Simulation summary

formula & symmetry & system & theory & remark & result \\
\hline
perovskite cell of 8 CaTiO$_3$ units with 1 of its calcium atoms replaced by zinc & - & stress-relaxed, space-group Pm, pseudocubic cell edges a ≤ b ≤ c & PBEsol & not checked against measurements; the perovskite cell's tilts and polarity may come from its cation order & mean metal–anion–metal bridging angle between octahedra 151.6 °; max. cell-angle deviation from 90° 1.4 ° \\
rutile TiO2 & P42/mnm & Co on Ti's site, charge +2, spin 3/2, about Cs symmetry, nucleus: O with 3 Ti at 1.91 to 2.01 Å, 4.36 Å from the atom with the most spin, mean of 2 alike & HSE06 & a lower, rearranged state exists & ¹⁷O isotropic hyperfine coupling constant -1.15 MHz; anisotropic part b of the ¹⁷O hyperfine interaction (A∥ = a$_{iso}$ + 2b) -1.02 MHz; C$_Q$(¹⁷O) 1.73 MHz; η 0.87; spin density integrated over the atom's Voronoi cell 0.015 electrons; N$_s$↑ − N$_s$↓ in the atom's PAW sphere 0.001 electrons \\
chlorinated m-HfO$_2$($\bar{1}$11) with 2.3 on-top Cl and 6.9 bridge-site Cl per nm² & - & one impact of a neutral 15 eV Ar atom, incident along the normal, aimed at a point 0.1 Å from the highest Hf atom, on a line that passes 0.10 Å from Hf at the top and 1.27 Å from O 1.5 Å below the top, slab at 0 K, depths below the host's highest atom, negative above it & r²SCAN molecular dynamics & one trajectory, not a mean & E$_{kin}$,proj(t = 54.8 fs) 3.24 eV; E$_{kin}$,proj(t = 68.4 fs) 4.68 eV; E$_{kin}$,proj(t = 81.9 fs) 4.94 eV; E$_{kin}$,proj(t = 95.1 fs) 5.06 eV; E$_{kin}$,proj(t = 108.2 fs) 5.11 eV; E$_{kin}$,proj(t = 121.3 fs) 5.11 eV \\
(0001) face of bare cobalt & - & ordered monolayer of the carboxylic acid C7HF5O2 (R-COOH → RCOO* + ½ H2, R = pentafluorophenyl) & r²SCAN+rVV10 on rev-vdW-DF2 geometries & this kind of calculation missed its lab check & surface density that minimises the energy per adsorbed molecule (2.72, 3.17 and 3.81 compared) 3.81 molecules/nm² \\